Computed values

Compound; Space group; System; Theory; Remark; Result
cubic RuHfK2O6; Fm-3m; -; LDA; -; "density of states within about 0.2 eV of the Fermi energy 0.498 states/eV per atom; maximum local spin moment 0.000 μ_B"
hexagonal CdCsSb; P6_3/mmc; -; PBEsol+D3(BJ); -; formation energy per atom -0.35 eV atom⁻¹
rhombohedral ZnHg4S4Se; R3m; -; r²SCAN+rVV10; -; atomic volume 24.9 A^3/atom
KMgCuSe2; P2/c; at 6 GPa; DSH; -; theoretical lowest direct bandgap 3.763 eV
orthorhombic Ti2BiLiO6; Pmm2; -; LDA; -; theoretical lowest direct bandgap 3.180 eV
trigonal Al2InPAs2; P3m1; +1% axial strain in the [0001] direction; HSE; -; theoretical E_g 1.58 eV
Nb3Fe3Ni3InGa2; Imm2; -; MS-B86bl; doubtful: it includes the strain energy of another functional's geometry; formation energy per atom -0.26 eV atom⁻¹
monoclinic Zn2Cd3Se4Te; Cm; at 2 GPa; HSE; -; lowest Γ-point phonon frequency excluding acoustic modes (imaginary reported as negative) 36.91 cm-1